Calculated properties

[strained cells' stresses (r2SCAN+rVV10)] GeSiO3 (space group R-3, No. 148): longitudinal elastic stiffness given to AMSET = 106 GPa
[DFT (r2SCAN)] In4Co2Tc(113) surface (space group P4/mmm, No. 123): work function Φ = 4.14 eV